Computed values

With transition-state theory on HSE06-D3(BJ)//r²SCAN+rVV10 with a ωB97M-V cluster correction, we obtain for the etch step (*O)3SiF + CF2(g) → (*O)2SiF-CF2-*O (CF2 inserting into the Si-O back bond) on a-SiO₂ with 4.1 F atoms/nm² (Si centre, initial bonds to F/O/O/O of 1.56/1.61/1.62/1.64 Å, 1.62 Å bond ruptured, surface supercell of 1.45 nm²) (remark: r2SCAN+rVV10 missed its lab check on barriers; one patch of a glass that a learned potential made; one site of one small amorphous model; the surface is metastable, as it has a lower form) a decadic logarithm of the barrier-crossing frequency per vacant site in s⁻¹ from the gas at 1 Torr and 25 °C of -10.8, a decadic logarithm of the barrier-crossing frequency per vacant site in s⁻¹ from the gas at 1 Torr and 250 °C of -5.8, a decadic logarithm of the barrier-crossing frequency per vacant site in s⁻¹ from the gas at 1 Torr and 600 °C of -3.0, a log10(k/s⁻¹) for barrier crossing from the adsorbed state at 25 °C of -4.1, a log10(k/s⁻¹) for barrier crossing from the adsorbed state at 250 °C of 2.4 and a log10(k/s⁻¹) for barrier crossing from the adsorbed state at 600 °C of 5.8.
With transition-state theory on r²SCAN+rVV10, we obtain for the reaction SiH2I2(g) → SiH2I* + I* (dissociative adsorption) at neighbouring atoms of two dimers in one row (bare Si and bare Si) on otherwise hydrogen-terminated Si(001) 2x1 surface (lateral cell area of 2.36 nm²) (remark: this method missed its lab check on barriers; a barrierless path may exist) a log10 of the number of barrier crossings per second per free site from the gas at 1 Torr, 400 °C of 3.6, a log10 of the number of barrier crossings per second per free site from the gas at 1 Torr, 600 °C of 2.9, a log10 of the number of barrier crossings per second per free site from the gas at 1 Torr, 800 °C of 2.6 and a log10 of the number of barrier crossings per second per free site from the gas at 1 Torr, 1000 °C of 2.4.
Calculations on the etch step Cl2(g) → Cl (on a further Ge) + Cl (on the site's own Ge and its neighbour Ge), with the surface's Ge-Ge and Ge-Ge parted (the first reaction of Cl2 near the Ge-Ge back bond of (*Ge)(*GeH)2GeCl) on Ge(110) with one H on each top Ge atom (A = 1.36 nm² per surface cell) with transition-state theory on rev-vdW-DF2//r²SCAN+rVV10 (remark: r2SCAN+rVV10 missed its lab check on barriers; another bond may react more easily) yield a common logarithm of the reaction frequency per free site in s⁻¹ at 25 °C, gas supplied at 1 Torr of -0.6, a common logarithm of the reaction frequency per free site in s⁻¹ at 250 °C, gas supplied at 1 Torr of 0.8, a common logarithm of the reaction frequency per free site in s⁻¹ at 600 °C, gas supplied at 1 Torr of 1.7, a log10(k/s⁻¹) from the adsorbed state at 25 °C of 5.3, a log10(k/s⁻¹) from the adsorbed state at 250 °C of 8.4 and a log10(k/s⁻¹) from the adsorbed state at 600 °C of 10.0.
With transition-state theory on HSE06-D3(BJ)//r²SCAN+rVV10, we obtain for the reaction N-Zr(NH2)2(NMe2)* + NH3 → N-Zr(NH2)3* + HNMe2 (co-reactant's ligand exchange; following N-H* + Zr(NMe2)4 → N-Zr(NMe2)3* + HNMe2 and then N-Zr(NMe2)3* + NH3 → N-Zr(NH2)(NMe2)2* + HNMe2 and then N-Zr(NH2)(NMe2)2* + NH3 → N-Zr(NH2)2(NMe2)* + HNMe2; the grafted Zr is bonded to one N, one NH and one NH2 of the surface) on β-phase Si₃N₄(0001) at coverages of 6.0 NH₂ nm⁻² and 6.0 NH nm⁻² (lateral cell size 1.50 nm²) (remark: r2SCAN+rVV10 missed its lab check on barriers; the products lie above the transition state) a log10 of the number of barrier crossings per second per free site from the gas at 1 Torr and 100 °C of -0.6, a log10 of the number of barrier crossings per second per free site from the gas at 1 Torr and 200 °C of -0.1, a log10 of the number of barrier crossings per second per free site from the gas at 1 Torr and 300 °C of 0.3, a log10 of the number of barrier crossings per second per free site from the gas at 1 Torr and 400 °C of 0.6, a log10(k/s⁻¹) from the adsorbed state at 100 °C of 1.3 and a log10(k/s⁻¹) from the adsorbed state at 200 °C of 3.7.